Calculated properties

[HSE06-D3(BJ)//r²SCAN+rVV10 with a CCSD(T) cluster correction] hydrogen-terminated silicon (111) with one Si-H bond per top-layer atom, etch step (*Si)GeF3 + HF(g) → *SiH + GeF4(g) (HF breaking the last Ge-Si back bond), 1.15 nm² slab model (remark: not checked against measurements): initial-state adsorption energy E_ad (negative for binding) = -0.28 eV, overall reaction energy (isolated reactants to isolated products) = 0.34 eV, energy of the adsorbed products relative to the separated reactants = 0.15 eV, desorption energy E_des of the volatile product = 0.19 eV
[ωB97M-V//r²SCAN+rVV10 with a CCSD(T) cluster correction] SiO2(101) (α-cristobalite) with a surface hydroxyl density of 4.9 nm⁻² in the form of single silanols, etch step (*NH)2(*O)SiF + H(g) → (*NH)(*O)SiHF + *NH• (H• breaking the Si-N back bond, from the Si side; NH in place of two of the site's O neighbours), A = 1.63 nm² per surface cell (remark: not checked against measurements): binding energy of the reactant on the surface before reaction (negative if bound) = -0.01 eV